r2SCAN+rVV10 predicts that a free-standing (-111) slab of monoclinic (P21/c) Hf0.5Zr0.5O2 with 6 cation layers (Hf and Zr in alternate planes, bare, doped with 1 Ti for Hf per 44 Å² cell, dopants in the middle layers) (remark: not checked against measurements) has a mean effective co-ordination number of titanium of 5.4, an average Ti–ligand distance in the first coordination shell of 1.997 Å, an average q_Bader(Ti) of 2.33 e and a mean bond-vector change far from the dopant atoms of 0.01 Å.
r2SCAN+rVV10 gives a free-standing (001) film of 6 cation layers cut from monoclinic (P21/c) HfO2 (2×1 cell, bare, doped with 1 Ti for Hf per 53 Å² cell, dopants in the middle layers) (remark: not checked against measurements) a mean effective co-ordination number of titanium of 5.2, an average Ti–ligand distance in the first coordination shell of 1.969 Å, an average q_Bader(Ti) of 2.34 e and a mean bond-vector change far from the dopant atoms of 0.01 Å.